Calculated properties

When an O atom (bonded to 1 Ga and 3 Zn; 3.22 Å from the defect) at an O vacancy (charge +2; the missing O was bonded to 1 Ga and 3 Zn; nearest metals Zn at 1.8 Å, Ga at 2.0 Å, Zn at 2.8 Å, Zn at 2.8 Å and In at 3.5 Å) in amorphous InGaZnO4 of low density (5.24 g/cm³) is calculated with LAK on r²SCAN geometries (remark: such values missed their lab check; a learned potential made the glass; includes a lasting rearrangement of the glass), the quadrupole coupling C_Q of ¹⁷O is 2.24 MHz.